Crystal & Symmetry & System & Method & Remark & Result \\
\hline
amorphous InGaZnO₄ generated with a cooling rate of 270 K/ps & - & O atom (bonded to 1 In and 2 Ga; 2.61 Å from the defect) at interstitial H (charge +1; as a hydroxyl; nearest metals Ga at 2.4 Å, Zn at 2.5 Å, Ga at 3.2 Å, Ga at 3.3 Å and In at 3.4 Å) & r²SCAN & not checked against measurements; a learned potential made the glass; without the cell's charged background, about 0.2 eV higher per unit of positive charge; with the core hole its sign may differ & initial-state O 1s binding-energy shift (relative to its element's mean in the defect-free film) 0.11 eV; initial-state O 1s binding-energy shift (relative to the same atom without the defect) -0.30 eV \\
the reaction Ir(acac)3* → Ir(CH3C(O)CC(CH3)O)(acac)2* + H* on Ir(211) precovered with 2.2 Si per nm² & - & 1.82 nm² cell, acac: acetylacetonate & optB88-vdW//rev-vdW-DF2 & the same calculation in rev-vdW-DF2 missed its lab check on clean surfaces' barriers; the barrier may be far too high, as the path may not begin at the reactant's lowest pose; the clean surface was searched harder than the layer & energy of the transition state less that on the clean surface, both relative to the gas 0.62 eV \\
reaction Rh(CH2CHCH2)(CO)2* → Rh(CH2CHCH2)(CO)* + CO* on Si-terminated MnP-type RhSi(011) (axes b < a < c) precovered with 7.6 CH3 per nm² & - & simulation cell of 1.58 nm² in the surface plane & harmonic transition-state theory on r²SCAN+rVV10//rev-vdW-DF2 & the same calculation in rev-vdW-DF2 missed its lab check on clean surfaces' barriers; the layer rearranges into a higher form than its reference, and a lower one may exist; the barrier may be far too high, as the path may not begin at the reactant's lowest pose; the search may have missed a lower arrangement of the layer; may be too fast, as any rise to the separated fragments isn't counted & log10 of the forward rate constant in s⁻¹ (200 °C) 4.0; log10 of the forward rate constant in s⁻¹ (300 °C) 5.6; log10 of the forward rate constant in s⁻¹ (400 °C) 6.8 \\
ordered AlSb₀.₇₅As₀.₂₅ & No. 215 & interstitial H atom, ordered phase of the alloy & HSE06 & - & distance from the H atom to its nearest neighbour, As (charge +1) 1.57 Å; distance from the H atom to its nearest neighbour, Al (charge -1) 1.83 Å \\
SiH2CH3 adsorbed on Si-terminated CoSi2(111) precovered with 2.7 Me-amd per nm² & - & 1.49 nm² cell, Me-amd: N,N'-dimethylacetamidinate & optB88-vdW//rev-vdW-DF2 & the same calculation in rev-vdW-DF2 missed its lab check on clean surfaces; an adsorbed state may be short-lived; the layer has a lower arrangement that the search missed & formation energy (against CH4(g), SiH4(g) and H2(g)) -0.77 eV \\
Si₀.₅Ge₀.₅(100), dimers OH-terminated on Si and H-terminated on Ge, alternating sides along the row & - & band of the bend of OH bonded to Si (mixed with the Si-O stretch of OH bonded to Si; motion of the slab's own bonds; 2 modes per cell) at the reacting site after the step O-H* + MoO2Cl2 → O-MoO2Cl* + HCl, lateral cell size 1.2 nm² & r²SCAN+rVV10 & one random arrangement of the alloy; the product may have lower forms & harmonic wavenumber of the band's lowest mode 937 cm-1; harmonic wavenumber of the band's highest mode 943 cm-1 \\
reaction Al(N(CH3)2)3* → Al(N(CH3)2)2* + N(CH3)2* on Al/Ni-terminated NiAl(110) precovered with 1.2 iPr-dad per nm² & - & 1.64 nm² cell, iPr-dad: 1,4-diisopropyl-1,4-diazabutadiene & optB88-vdW//rev-vdW-DF2 & the same calculation in rev-vdW-DF2 missed its lab check on clean surfaces' barriers; any barrier to entering the layer is left out & energy of the transition state relative to the gas-phase reactant -1.32 eV \\
amorphous indium gallium zinc oxide with an atomic ratio of In:Ga:Zn = 5:1:6 & - & O atom (bonded to 2 In and 2 Zn; to 2 In and 1 Zn without the defect; 3.82 Å from the defect) at an O vacancy with one H 2.5 Å away (charge -1; as H on metal; the missing O was bonded to 2 In and 2 Zn; the metals nearest to the vacant site are In at 1.6 Å, In at 1.9 Å, In at 2.5 Å, Zn at 2.5 Å and Zn at 2.8 Å) & r²SCAN & not checked against measurements; a learned potential made the glass; it may ionize in a larger cell; metals trap two of the electrons, and in HSE06 such forms are almost never as stable as charge +1; includes a lasting rearrangement of the glass; without the cell's charged background, about 0.2 eV higher per unit of positive charge; with the core hole its sign may differ & initial-state O 1s binding-energy shift (relative to its element's mean in the defect-free film) -0.18 eV; initial-state O 1s binding-energy shift (relative to the same atom without the defect) 0.03 eV \\
Hf₀.₅Zr₀.₅O₂:Lu (Pca2₁, 6.25% cation-site substitution, 1.56% of O sites vacant for charge balance) & - & on a (111) polar-phase template at 0% epitaxial strain, in its own energetically favored orientation, one Hf₁₅Zr₁₅Lu₂O₆₃ quasirandom configuration & LDA & not checked against measurements & shortest edge of the pseudocubic cell 5.008 Å; middle edge of the pseudocubic cell 5.044 Å; longest edge of the pseudocubic cell 5.196 Å \\
HfB₂ (hafnium diboride) & No. 191 & Zr diffusing by the vacancy mechanism, substitutional on the Hf site, paired with V_Hf & RPBE on r²SCAN geometries & the same calculation in r2SCAN missed its lab check; may not be converged with the cell's size & activation energy of diffusion at a fixed vacancy concentration 6.36 eV \\
Pd₂Si (palladium silicide) & No. 189 & La diffusing by the vacancy mechanism, substitutional on the Pd site, paired with V_Pd & PBEsol on r²SCAN geometries & not checked against measurements; the host rearranges differently round the pair and the lone vacancy & solute-vacancy binding energy (positive if they attract) 0.68 eV \\
nonpolar o-phase (Pbcn) Hf₀.₅Zr₀.₅O₂ (010) film with 6 layers of metal ions and vacuum on both sides & - & hkl relative to a 4.9 Å × 5.7 Å × 5.2 Å cell, alternating Hf and Zr cation planes, each surface covered with 1 H₂O per 26 Å² cell & r²SCAN+rVV10 & not checked against measurements; the bare film is only metastable; it may have no barrier to the lower form; sensitive to the arrangement of H; only metastable & change in ionisation energy from the bare film (from the bulk band edge, mean of both faces) -0.59 eV \\
wurtzite Zn₀.₆₇Mg₀.₃₃O with 4.17% Ca on the cation sublattice & - & stress-free, single Zn₃₀Mg₁₆Ca₂O₄₈ special quasirandom structure, lowest-barrier path found without constraints for polarization reversal in 48 formula units & LDA & not checked against measurements; its saddle is one of uniform reversal & switching barrier 48.3 meV per formula unit \\
O₂* → 2 O* on hfac-precovered Rh(211) (1.7 hfac nm⁻²) & - & 1.78 nm² cell, hfac: hexafluoroacetylacetonate & harmonic transition-state theory on r²SCAN+rVV10//rev-vdW-DF2 & the same calculation in rev-vdW-DF2 missed its lab check on clean surfaces' barriers; the layer has a lower arrangement that the search missed; the search may have missed a lower arrangement of the layer; the slab's lower magnetic state isn't used & log10 of the forward rate constant in s⁻¹ (200 °C) 9.7; log10 of the forward rate constant in s⁻¹ (300 °C) 10.3; log10 of the forward rate constant in s⁻¹ (400 °C) 10.7; log10 of the backward rate constant in s⁻¹ (300 °C, per site at unit coverages) -13.5 \\
bare hexagonal La2O3(0001) & - & etch step Cl2(g) → Cl (on 1 La) + Cl (on 2 La and 1 O) (Cl2 breaking its Cl-Cl bond), 1.20 nm² cell & rev-vdW-DF2//r²SCAN+rVV10 & not checked against measurements; the molecule's bond ends only stretched, and its full parting wasn't followed & reaction energy (from the separated reactants to the product) -1.06 eV \\
HfSiO₄ (hafnium silicate) & No. 141 & F–vacancy complex (F_{O}–V_{Hf}), charge 0, spin 1/2, about C1 symmetry, nucleus: Si with 4 O at 1.60 to 1.69 Å, 1.69 Å from the atom with the most spin & r²SCAN on HSE06 geometries & this charge is never the stable one & net spin on the atom (in its Voronoi cell) -0.009 electrons \\
inward-diffusion transition state of S at the ferromagnetic Ni(100) surface & - & S at 1.8 atoms/nm², between the most stable on-surface site and the most stable site in the 2.15–4.3 Å subsurface region & rev-vdW-DF2 & the saddle leads to a state with a displaced host atom & largest displacement of a host atom 1.38 Å; strain energy of the host lattice 2.68 eV \\
interstitial H in amorphous In-Hf oxide (In:Hf = 5:1) & - & charge -1, with H bonded to In at 1.77 Å, In at 1.99 Å, and 2.33 Å from the nearest O & r²SCAN & a learned potential made the glass; this method's wavenumbers just missed their lab check & highest harmonic wavenumber of H 1695 cm-1; Bader charge of H -0.43 e \\
(CH₃)₃CNH₂* → (CH₃)₃CNH* + H* on Mo(110) already carrying 3.6 × 10¹⁴ N(CH₃)₂/cm² & - & simulation cell of 1.12 nm² in the surface plane & harmonic transition-state theory on optB88-vdW//rev-vdW-DF2 & the same calculation in rev-vdW-DF2 missed its lab check on clean surfaces' barriers; the layer rearranges into a higher form than its reference, and a lower one may exist; may be too fast, as any rise to the separated fragments isn't counted & log10 of the forward rate constant in s⁻¹ (200 °C) 5.3; log10 of the forward rate constant in s⁻¹ (300 °C) 6.6; log10 of the forward rate constant in s⁻¹ (400 °C) 7.6; log10 of the reaction probability per collision from the gas (300 °C, if the layer doesn't block it) -8.7 \\
a shorted capacitor of polar (Pca21) ZrO2 (001) between W(110) electrodes & - & 10 cation planes thick, bcc W strained to fit the film, abrupt single-domain model, polarization counted from cubic fluorite & HSE06 band edges on the r²SCAN+rVV10 line-up & this method missed its lab check & electron barrier (interface that the polarization points away from) 2.02 eV; electron barrier (interface that the polarization points toward) 2.32 eV; hole barrier (interface that the polarization points away from) 3.52 eV; hole barrier (interface that the polarization points toward) 3.23 eV \\
one adsorbed B atom on an Pt(100) substrate & - & - & RPBE & not checked against measurements & adsorption energy from the free atom (negative if bound) -7.577 eV \\
gas-phase abstraction Rh(acac)(cod) + CH3 → Rh(CH3C(O)CHC(CH2)O)(cod) + CH4 & - & acac: acetylacetonate, cod: 1,5-cyclooctadiene & transition-state theory with Eckart tunneling on ωB97M-V//ωB97X-D3(BJ) & not checked against measurements & log10 of the rate constant in cm³ molecule⁻¹ s⁻¹ (100 °C, high-pressure limit) -18.2; log10 of the rate constant in cm³ molecule⁻¹ s⁻¹ (200 °C, high-pressure limit) -17.3; log10 of the rate constant in cm³ molecule⁻¹ s⁻¹ (300 °C, high-pressure limit) -16.6; log10 of the rate constant in cm³ molecule⁻¹ s⁻¹ (400 °C, high-pressure limit) -16.0 \\
H-decorated O vacancy near the interface of amorphous HfO₂ on amorphous Al₂O₃ & - & within non-crystalline HfO₂, 0.9 Å from interface no. 1 & r²SCAN & one site in one model; a nearby site is lower; a lower state of another sort isn't counted; includes a wider rearrangement of the stack; not checked against measurements & binding energy (positive if bound) relative to a free H atom (charge +1 before and after) 3.98 eV \\
SiO₂ (amorphous, F coverage 4.1 nm⁻²) & - & etch step (*O)SiF3 + HF(g) + NH3(g) → *OH + NH3(g) + SiF4(g) (HF breaking the last Si-O back bond, with NH3 as the proton's relay; once the site has reacted with 2 HF), at the Si atom initially coordinated to three F at 1.56, 1.57 and 1.57 Å and one O at 1.60 Å, breaking the 1.60 Å bond, 1.45 nm² supercell & r²SCAN+rVV10 & this method missed its lab check on barriers; a barrierless path may exist; a higher saddle may lie on the way; a proton is already shared or passed in the adsorbed state; one patch of a glass that a learned potential made; one site of one small amorphous model; the saddle covers only a later part of the step; the surface is metastable, as it has a lower form & activation barrier (from the adsorbed state) 0.60 eV; overall barrier (largest rise from any state to a later one, desorption included) 1.47 eV \\
reaction Ru(cymene)(tmm)* → Ru(tmm)* + cymene* on Ru(0001) precovered with 5.0 H per nm² & - & 1.59 nm² cell, cymene: p-cymene, tmm: trimethylenemethane & r²SCAN+rVV10//rev-vdW-DF2 & the same calculation in rev-vdW-DF2 missed its lab check on clean surfaces' barriers; the search may have missed a lower arrangement of the layer; any barrier to entering the layer is left out; the saddle is mainly another motion than the bond's breaking & energy of the transition state relative to the gas-phase reactant -1.21 eV \\
surface step Co(CH₂CHCH₂)(CO)₃(ads) → Co(CH₂CHCH₂)(CO)₂(ads) + CO(ads) on Co/Si-terminated CoSi(100) with a preadsorbed CH₃ coverage of 5.1 nm⁻² & - & simulation cell of 1.56 nm² in the surface plane & RPBE//rev-vdW-DF2 & the reactant is unbound in this method, so this means little & activation barrier from the adsorbed reactant 0.47 eV \\
diffusion of N along the Rh(111)–TaN(0001) coincidence boundary, with Ta-terminated WC-type TaN & - & 16:13 coincidence cell, rotation angle 13.9°, TaN strained by 1.5% and 1.5% & RPBE & the same calculation in r2SCAN missed its lab check; an idealized interface & segregation energy from its most stable site in bulk Rh (negative if bound) -2.10 eV \\
otherwise hydrogen-terminated Ge(001) 2x1 surface & - & reaction GeH3SiH3(g) → GeH2SiH3* + H* (dissociative adsorption) at the two atoms of one dimer (bare Ge and bare Ge), 2.56 nm² slab cell & r²SCAN+rVV10 & - & length of the new Ge-Ge bond in the product 2.43 Å; length of the new H-Ge bond in the product 1.54 Å \\
amorphous In₂O₃ (a-In₂O₃) & - & O atom (bonded to 3 In at 2.07 to 2.23 Å) (the higher in coupling of 2 such), sample 6, generated by quenching, no defect introduced & r²SCAN with semicore states & such values missed their lab check; a learned potential made the glass & quadrupole coupling C_Q of ¹⁷O 5.77 MHz \\
C_O near the a-SiO₂/a-InGaZnO₄ interface & - & within non-crystalline SiO₂, 1.2 Å from interface no. 1 & HSE06 & one site in one model; one charge is only metastable; a nearby site is lower; a lower state of another sort isn't counted; includes a wider rearrangement of the stack; an unsure charge correction; this method missed its lab check & transition level above valence band of amorphous InGaZnO4 (+4/+3) 4.00 eV \\
non-crystalline Ta₂O₅ carrying 4.7 OH per nm² of surface & - & C atom (bonded to 2 H, C and S) of intact adsorbed EtSH, coverage = 0.79/nm2 & r²SCAN on r²SCAN+rVV10 geometries & one small patch, and a learned potential made the glass; the surface is metastable, as it has a lower form & Bader charge of C (ground state) -0.11 e; Bader charge of C (with the core hole, counting its charge) -1.09 e; adsorbate's gain of Bader electrons with the core hole (which overstates the charge transfer) 0.13 \\
SiC (silicon carbide) & No. 186 & nickel on the silicon sublattice at a threading edge dislocation with b = 1/3⟨11-20⟩, 4H polytype, b = 1/3⟨11-20⟩, line direction [0001], slip plane (1-100), lowest-energy core found, defect spacing 10.1 Å along the line & r²SCAN & - & distance from Ni to its nearest atom (at the core, charge -1) 1.84 Å; Löwdin charge of Ni (at the core, charge -1) 0.86 e; Hirshfeld moment of Ni (at the core, charge -1) 0.65 μB; distance of its best site from the core's centre (charge -1) 0.2 Å; excess Voronoi volume of its best site in the clean core (charge -1) 36.3 % \\